Calculated properties

| Compound | Symmetry | Case | Theory | Distance from the Nb atom to its nearest neighbour, Te (charge -1) [Å] | Displacement of the Nb atom from the lattice site (charge -1) [Å] |
|---|---|---|---|---|---|
| rhombohedral Bi2Te3 | R-3m | Nb on Bi's site | r2SCAN+rVV10 | 2.88 | 0.16 |